r2SCAN meta-GGA gives interstitial Mo in ferroelectric LiNbO3 [R3c] a Q_Bader(Mo), q = 0 of 1.42 e.
HSE06 hybrid DFT gives Mo adatom on freestanding monolayer 1T-PtS2 (remark: the same atoms are lower as another defect; such sites, shapes and spins missed their lab check) a Bader charge on Mo (q = +1) of 0.91 e, a net magnetic moment from spin at q = 0 of 2 Bohr magnetons, a Mo–S bond length to the nearest neighbor (q = 0) of 2.16 Å, a Bader charge on Mo (q = 0) of 1.26 e, a Mo–S bond length to the nearest neighbor (q = -1) of 2.17 Å and a Bader charge on Mo (q = -1) of 1.27 e.
r2SCAN+rVV10 predicts that Mo_In in InAs has a Q_Bader(Mo), q = +1 of 0.96 e.
r2SCAN meta-GGA predicts that Mo_Zr in rhombohedral ordered PbZr0.5Ti0.5O3 [#160] has a Q_Bader(Mo), q = +2 of 2.84 e, a Q_Bader(Mo), q = +1 of 2.58 e, a Q_Bader(Mo), q = 0 of 2.31 e and a Q_Bader(Mo), q = -1 of 2.01 e.